First-principles data

According to HSE06@PBE, Pb3S2Se (I4/mmm) (+0.5% [001] uniaxial strain) has a calculated min. direct gap of 0.740 eV.